Calculated properties

diamond cubic Si (Fd-3m, #227), Zr_i center, charge +1, spin 3/2, about Td symmetry, nucleus: Si with 4 Si at 2.32 to 2.35 Å, 4.84 Å from the atom with the most spin, mean of 4 alike
functional: HSE06
net spin on the atom (in its Voronoi cell): 0.016 electrons
net s spin on the atom (in its PAW sphere): 0.003 electrons
net p spin on the atom (in its PAW sphere): 0.001 electrons
net d spin on the atom (in its PAW sphere): 0.002 electrons

4H-CSi (P6_3mc, #186), nearest-neighbor P_C–V_C pair, 4H polytype, charge +2, spin 1/2, on the quasi-cubic site of C and the quasi-cubic site of C, about C1 symmetry, nucleus: Si with 2 C at 1.87 Å, 1 P at 2.21 Å and 1 Si at 2.63 Å, 3.23 Å from the atom with the most spin
functional: r2SCAN on HSE06 geometries
net spin on the atom (in its Voronoi cell): 0.128 electrons

alpha-quartz O2Si, Pb_Si center, charge +1, spin 1/2, about C1 symmetry, nucleus: Si with 4 O at 1.60 to 1.64 Å, 3.35 Å from the atom with the most spin
functional: PBEsol on HSE06 geometries
remark: HSE06, which gave the structure, may spread the hole too far
net spin on the atom (in its Voronoi cell): -0.001 electrons

monoclinic HfO2 (P21/c), Y on Hf's site next to a vacancy of O, charge 0, spin 1/2, on the O site with 3 Hf at a mean 2.08 Å, about C1 symmetry, nucleus: Hf with 7 O at 2.04 to 2.25 Å, 3.38 Å from the atom with the most spin
functional: HSE06
net spin on the atom (in its Voronoi cell): 0.005 electrons
net d spin on the atom (in its PAW sphere): 0.004 electrons